Computed values

| Compound | Space group | Theory | Result |
|---|---|---|---|
| Sr2GeSbAs | P2_1/m | HSE06 | calculated energy gap 0.00 eV |
| MgCuIn2 | Cmcm | r2SCAN | mean Mg Bader volume 7.9 Å³; mean Cu Bader volume 20.7 Å³; mean In Bader volume 25.9 Å³ |
| Mn4GeS8 | R-3m | r2SCAN | d ln μ/d ln V of the magnetic moment μ 0.39; B 44.9 GPa |
| TlMgCrF6 | Ima2 | r2SCAN+U | electric field gradient Vzz at Cr 3.03 ×10²¹ V/m²; Cr-site field-gradient asymmetry parameter 0.23; absolute value of the nuclear quadrupole coupling constant of chromium 11.0 MHz; highest pure quadrupole resonance frequency of chromium 5.55 MHz |
| Ir2CrGa | P4/mmm | r2SCAN | magnitude of ms(Cr) with SOC 2.45 μB |
| Ca4AlN | Cmcm | r2SCAN+rVV10 | plasma frequency 1.92 eV; RMS Fermi velocity 3.16 ×10⁵ m/s; bulk resistivity × electron mean free path 47.4 ×10⁻¹⁶ Ω m²; lowest Drude plasma frequency 0.60 eV; maximum plasma frequency 2.95 eV; ρλ product along the best axis 22.9 ×10⁻¹⁶ Ω m² |
| RbLuCoO3 | Cmcm | r2SCAN+U shifted to the HSE06 gap | refractive index in the long-wavelength limit 1.84; high-frequency relative permittivity 3.38; refractive index n (λ = 589 nm) 1.88; birefringence Δn at long wavelengths 0.110; refractive-index anisotropy at 589 nm 0.125; Abbe number Vd 30 |
| Sc6Si2SbSe3 | C2/m | r2SCAN | spectral extent of optical hyperbolicity 0.00 eV; mean imaginary part of the interband dielectric function from 800 to 2500 nm 9.6 |
| HfZr4C4 | I4/m | r2SCAN | R(450 nm) 41 %; R(550 nm) 45 %; R(633 nm) 45 %; R(650 nm) 46 % |
| Lu2Nb2O7 | Fd-3m | r2SCAN | onset of interband transitions 0.40 eV; solar absorptivity of the opaque material 82 %; daylight transmission at 10 nm thickness 80 %; mean imaginary part of the interband dielectric function from 800 to 2500 nm 2.9 |
| NaAmBO3 | C2/m | r2SCAN | E_f -2.58 eV/atom |
| L12 CrPt3 | Pm-3m | r2SCAN | magnitude of ms(Cr) with SOC 3.14 μB |